DFT results

## monoclinic HfO₂ (#14), pair made of interstitial oxygen and tungsten incorporated on the hafnium sublattice, charge +1, spin 1/2, about C1 symmetry, nucleus: O with 3 Hf at 2.05 to 2.11 Å, 4.35 Å from the atom with the most spin
r2SCAN on HSE06 geometries results
remark: this charge is never the stable one; in a test radical the isotropic part was over 25% off the all-electron value
¹⁷O isotropic hyperfine coupling constant: -6.60 MHz
¹⁷O anisotropic HFCC A_aniso (A∥ = A_iso + 2A_aniso): -3.64 MHz

## hydroxylated (101) face of α-cristobalite SiO₂ with 4.9 OH nm⁻² present as single silanols, band of the O-H stretch of weakly hydrogen-bonded OH bonded to Si (one mode per cell) at the reacting site after the step Hf-O-H* + SiMe3(NMe2) → Hf-O-SiMe3* + HNMe2 (earlier: HfCl4 binds at O-H and loses Cl as HCl, then H2O replaces the grafted group's Cl with OH, releasing HCl (three times)), in-plane cell area of 1.6 nm²
rev-vdW-DF2 results
remark: not checked against measurements; another conformer than in r2SCAN+rVV10; the product may have lower forms
surface-normal component of the infrared intensity per cell: 14 km/mol